Calculated properties

crystal; symmetry; system; functional; remark; result
K2NaCdF6; #87; -; DFT (r2SCAN); doubtful: the average over energy may be far from the value at the Fermi level itself, and can even change the other way; density of states within about 0.4 eV of the Fermi level 0.537 states/eV per atom
Ba7Ca; #225; lanthanum dopant on a calcium site (La(Ca)), sublattice concentration 1/4; hybrid DFT (HSE06); -; density of states within about 0.4 eV of the Fermi level 1.475 states/eV per atom
TaNbMoP3; #8; neutral antisite tantalum on the molybdenum sublattice (Ta(Mo)), cell size N_atoms = 36; HSE12s; -; density of states within about 0.4 eV of the Fermi level 0.297 states/eV per atom
YHSe2; -; neutral Se vacancy (4-fold site) in a sheet, 32-atom cell; DFT (r2SCAN); doubtful; ionization potential 4.59 eV